{"formula": "Mo(acac)2(ad) + O(ad) → Mo(CH3C(O)CC(CH3)O)(acac)(ad) + OH(ad) on the (110) face of molybdenum", "case": "acac: acetylacetonate", "xc": "harmonic transition-state theory on optB88-vdW//rev-vdW-DF2", "remark": "the same calculation in rev-vdW-DF2 missed its lab check on barriers; the barrier may be too low, as DFT didn't follow the whole path", "200 °C forward rate constant per site at unit coverages, log10(k/s⁻¹)": -4.8, "300 °C forward rate constant per site at unit coverages, log10(k/s⁻¹)": -1.8, "400 °C forward rate constant per site at unit coverages, log10(k/s⁻¹)": 0.3, "lg(k_rev/s⁻¹) at 300 °C, site-normalised, unit coverages": 3.2}
{"formula": "Al", "sg": "Fm-3m", "case": "relaxed [111] tensile loading at a fixed hydrostatic pressure of 8 GPa, with the pressurized crystal as the stress and strain reference", "xc": "r²SCAN", "remark": "past the first instability in r2SCAN", "bond length d of the most stretched Al–Al pair at a tensile strain of 35% [Å]": 3.395}
{"formula": "C", "sg": "Fd-3m", "case": "under a constant hydrostatic pressure of 8 GPa, in shear on (111) along [11-2], other stresses relaxed, stress and strain counted from the hydrostatic state", "xc": "GGA-PBEsol", "τ_true(γ = 1.4%) [GPa]": 7.02, "τ_true(γ = 3.5%) [GPa]": 17.2, "τ_true(γ = 7%) [GPa]": 33.3, "τ_true(γ = 10.5%) [GPa]": 47.8, "τ_true(γ = 14%) [GPa]": 60.8, "τ_true(γ = 17.5%) [GPa]": 72.1}
{"formula": "single gas-phase pair of neutral P and Cl atoms", "case": "zero of energy at infinitely separated atoms, lowest electronic state obtained", "xc": "scalar-relativistic Hartree-Fock", "remark": "not checked against measurements", "pair potential V(r) at r = 1.6 Å [eV]": 1.653, "pair potential V(r) at r = 1.8 Å [eV]": -1.209}
{"formula": "reaction WOF4(g) + e⁻ → WOF3(g) + F⁻(g)", "xc": "B2GP-PLYP-D3(BJ)//ωB97X-D3(BJ)", "remark": "not checked against measurements", "thermochemical onset at 0 K [eV]": 2.24}
{"formula": "pristine p(2×2)-reconstructed Si(100) with buckled dimers", "case": "C atom (in C2H6ClSi; bonded to 3 H and Si; one of 2 alike) of reacted SiMe2Cl2 (split into C2H6ClSi (on Si) and Cl (on Si)), adsorbed at a surface density of 0.85 × 10¹⁴ per cm²", "xc": "r²SCAN ΔSCF on r²SCAN+rVV10 geometries", "remark": "not checked against measurements; other products may be lower", "core-level C 1s binding-energy shift (relative to C bonded to 3 H and Si in gaseous SiMe2Cl2) [eV]": -1.26, "initial-state part of the C 1s shift (relative to C bonded to 3 H and Si in gaseous SiMe2Cl2) [eV]": 0.30, "final-state (screening) part of the C 1s shift (relative to C bonded to 3 H and Si in gaseous SiMe2Cl2) [eV]": -1.56}
{"formula": "loss of one F atom from adsorbed PF3 to the surface, forming PF2* and F*, on Si-terminated NiSi2(111)", "xc": "harmonic transition-state theory on RPBE//rev-vdW-DF2", "lg(k_rev/s⁻¹) at 300 °C, site-normalised, unit coverages": -3.2, "reactive sticking coefficient at 300 °C (log10)": -12.2}
{"formula": "gas-phase reaction Sc(iBu)3 → ScH(iBu)2 + Me2C=CH2", "xc": "PBE0-D3(BJ)", "remark": "not checked against measurements", "enthalpy change of the reaction at 298 K [kJ/mol]": 110.3, "entropy change of the reaction at 298 K and 1 bar [J/(mol K)]": 168}